FeV(PO4)2 (P1, #1); r2SCAN+U; average volume per atom: 12.0 Å³ per atom
WCrRuPt (Pmmm, #47); r2SCAN meta-GGA; magnetization M: 0.00 μB per atom
Ba4Ta2WO12 (R3m, #160); r2SCAN meta-GGA; O 2p PDOS per atom integrated over occupied states: 5.0; occupied O 2p band centre relative to the VBM: -1.96 eV
Ca2LaScSe4 (P2/m, #10); r2SCAN+rVV10; reflectance (λ = 450 nm): 11 %; reflectance (λ = 550 nm): 11 %; reflectance (λ = 633 nm): 12 %; reflectance (λ = 650 nm): 12 %